r2SCAN+rVV10 run on PtY₄S₂ in R3̄m, no. 166 finished: crystallographic density Dx = 6.06 g/cc, energy above the convex hull of competing phases = 141 meV atom⁻¹, cohesive energy per atom = 5.84 eV/atom, total density of states (TDOS) at EF = 0.61 per eV per atom
HSE06 run on wurtzite-derived Mg₂SbN₃ finished: calculated Eg^dir = 2.73 eV, bandgap calculated with spin–orbit coupling (SOC) = 2.73 eV
r2SCAN+rVV10 run on SnSrSb₂ in R3̄m, no. 166 finished: E_f = -0.41 eV/atom
r2SCAN+rVV10 run on tetraindium triselenide in Pnnm, no. 58, spin-restricted finished: crystallographic density Dx = 5.96 g/cc, cohesive energy per atom = 3.22 eV/atom
rev-vdW-DF2 run on 1T-TaTe2 in P-3m1 finished: crystallographic density Dx = 9.01 g/cc, total density of states (TDOS) at EF = 0.65 per eV per atom; vs experiment: TaTe2 (C2/m): density 9.4 g/cm³
r2SCAN run on Nb₄ZrCu₈Y₃Sr₈O₃₂ in Cm, no. 8 finished: net magnetic moment μ = 0.00 Bohr magnetons per atom
r2SCAN+U run on MnCu₇La₈O₂₄ in Pm3̄m, no. 221 finished: E_f = -2.35 eV/atom
r2SCAN+rVV10 run on HgMg₂S₃ in Cc, no. 9 finished: crystallographic density Dx = 4.08 g/cc, energy above the convex hull of competing phases = 56 meV atom⁻¹, cohesive energy per atom = 3.42 eV/atom
r2SCAN run on RuLa₃Sr in Pm3̄m, no. 221 finished: net magnetic moment μ = 0.00 Bohr magnetons per atom
r2SCAN run on FeYB₄ in Pbam, no. 55 finished: E_f = -0.59 eV/atom
r2SCAN run on Be₂MnSi in R3m, no. 160 finished: average formation energy E_f for a vacancy set = 0.24 eV
G0W0@r2SCAN, before the exciton run on SnZrO₄ in Cmmm, no. 65 finished: calculated fundamental gap from G0W0 without electron–hole interaction = 4.44 eV